According to DFT (r2SCAN), Ba4GaTaO8 (space group Cmmm) has a bulk modulus of 107 GPa.
According to r2SCAN+U, Ho8Cr7O28(NO4) (space group I222) has a bulk modulus of 141 GPa.
According to DFT (r2SCAN), Y5Os2O12 (space group C2/m) has a bulk modulus of 174 GPa.
According to DFT (r2SCAN), Mn4Co5Ga (space group R-3m) has a bulk modulus of 179 GPa.
According to r2SCAN+rVV10, La5AlTe4 (space group I4/m) has a bulk modulus of 56 GPa.
At the r2SCAN+rVV10 level, tetragonal CsAuI3 perovskite (space group I4/mmm) shows a bulk modulus of 16 GPa.
At the DFT (r2SCAN) level, Ba2CeO4 (space group Pbam) shows a bulk modulus of 94 GPa.
At the DFT (r2SCAN) level, Gd2TeO6 (space group P212121) shows a bulk modulus of 137 GPa.
According to DFT (r2SCAN), Tc3Pd (space group P63/mmc) has a bulk modulus of 275 GPa.
According to DFT (r2SCAN), Zn4Te3Se (space group P-43m) has a bulk modulus of 53 GPa.
According to DFT (r2SCAN), La4Rh3Au (space group Pmm2) has a bulk modulus of 79 GPa.
At the DFT (r2SCAN) level, AcMgAgP2 (space group P3m1) shows a bulk modulus of 72 GPa.
At the DFT (r2SCAN) level, HfNb2C2 (space group Immm) shows a bulk modulus of 214 GPa.
At the r2SCAN+rVV10 level, SnSbSe2Cl (space group C2/m) shows a bulk modulus of 29 GPa.
According to DFT (r2SCAN), Dy2Co2Ga (space group Immm) has a bulk modulus of 90 GPa.
At the DFT (r2SCAN) level, MgRh3B2 (space group P6/mmm) shows a bulk modulus of 218 GPa.